First-principles data

Calculations on the reaction Rh(CH2CHCH2)(CO)2(g) + 2 N2O(g) → Rh(s) + CO2(g) + C2H2(g) + 2 CO(g) + 3/2 H2(g) + 2 N2(g) with rev-vdW-DF2 (remark: this method missed its lab check, putting depositions too far uphill) yield an electronic reaction energy of -1.09 eV, a reaction free energy with each gas at 1 bar (200 °C) of -4.53 eV, a reaction free energy with each gas at 1 bar (300 °C) of -5.14 eV and a reaction free energy with each gas at 1 bar (400 °C) of -5.75 eV.
Calculations on the reaction Ru(acac)3(g) + 3/2 Si2H6(g) → Ru(s) + 3 SiH3OC(CH3)(CHC(CH3)(O))(g) (acac: acetylacetonate) with optB88-vdW//rev-vdW-DF2 (remark: this method missed its lab check, putting depositions too far uphill) yield an electronic reaction energy of -1.62 eV, a reaction free energy with each gas at 1 bar (200 °C) of -2.07 eV, a reaction free energy with each gas at 1 bar (300 °C) of -2.17 eV and a reaction free energy with each gas at 1 bar (400 °C) of -2.27 eV.
Calculations on the reaction Mo(CH2CHCHCH2)3(g) + 16/3 O3(g) → Mo(s) + CH2CHCHCH2(g) + 8 CO2(g) + 6 H2(g) with RPBE//rev-vdW-DF2 (remark: this method missed its lab check, putting depositions too far uphill) yield an electronic reaction energy of -40.33 eV, a reaction free energy with each gas at 1 bar (200 °C) of -46.67 eV, a reaction free energy with each gas at 1 bar (300 °C) of -47.82 eV and a reaction free energy with each gas at 1 bar (400 °C) of -48.97 eV.
With rev-vdW-DF2, we obtain for the reaction 1/6 AlH3(N(CH3)3)(g) + IrCl(CO)3(g) → Ir(s) + 1/6 AlCl3(g) + 1/6 N(CH3)3(g) + 3 CO(g) + 1/2 HCl(g) (remark: this method missed its lab check, putting depositions too far uphill) an electronic reaction energy of 1.43 eV, a reaction free energy with each gas at 1 bar (200 °C) of -0.44 eV, a reaction free energy with each gas at 1 bar (300 °C) of -0.80 eV and a reaction free energy with each gas at 1 bar (400 °C) of -1.15 eV.
With RPBE//rev-vdW-DF2, we obtain for the reaction 3 IrCl(CO)3(g) + 13 SiH2I2(g) → Ir3Si5(s) + 13/2 SiI4(g) + 3/2 SiCl2(g) + 9 CO(g) + 13 H2(g) (remark: this method missed its lab check, putting depositions too far uphill) an electronic reaction energy of 2.00 eV, a reaction free energy with each gas at 1 bar (200 °C) of -5.78 eV, a reaction free energy with each gas at 1 bar (300 °C) of -7.21 eV and a reaction free energy with each gas at 1 bar (400 °C) of -8.65 eV.
Calculations on the reaction WCl5(g) + 9/2 SiH2I2(g) → WSi2(s) + 5/2 SiCl2(g) + 9 HI(g) with RPBE//rev-vdW-DF2 (remark: this method missed its lab check, putting depositions too far uphill) yield an electronic reaction energy of 4.92 eV, a reaction free energy with each gas at 1 bar (200 °C) of 0.78 eV, a reaction free energy with each gas at 1 bar (300 °C) of 0.03 eV and a reaction free energy with each gas at 1 bar (400 °C) of -0.73 eV.
Calculations on the reaction 3 Rh(Me-amd)(CO)2(g) + 8 SiH3Cl(g) → Rh3Si4(s) + 3 CH3NCCH2(g) + 4 SiCl2(g) + 3 HCN(g) + 6 CO(g) + 33/2 H2(g) (Me-amd: N,N'-dimethylacetamidinate) with optB88-vdW//rev-vdW-DF2 (remark: this method missed its lab check, putting depositions too far uphill) yield an electronic reaction energy of 13.87 eV, a reaction free energy with each gas at 1 bar (200 °C) of -1.85 eV, a reaction free energy with each gas at 1 bar (300 °C) of -4.64 eV and a reaction free energy with each gas at 1 bar (400 °C) of -7.45 eV.
Calculations on the reaction 31 NiCp2(g) + 12 SiHCl3(g) + 167 H2(g) → Ni31Si12(s) + 155 C2H4(g) + 36 HCl(g) with optB88-vdW//rev-vdW-DF2 (remark: this method missed its lab check, putting depositions too far uphill) yield an electronic reaction energy of -30.40 eV, a reaction free energy with each gas at 1 bar (200 °C) of -19.81 eV, a reaction free energy with each gas at 1 bar (300 °C) of -22.13 eV and a reaction free energy with each gas at 1 bar (400 °C) of -23.81 eV.